Calculated properties

According to optB86b-vdW, a parallel bilayer of WSi2N4 midway between AbBcBbA BcCaCcB and AbBcBbA CaAbAaC stacking (at -2% biaxial strain, sites lettered from the bottom, anions in capitals) (remark: not checked against measurements) has an energy relative to AbBcBbA BcCaCcB stacking of 9.99 meV per unit cell and an interlayer gap Δz between the interfacial atomic planes of 3.066 Å.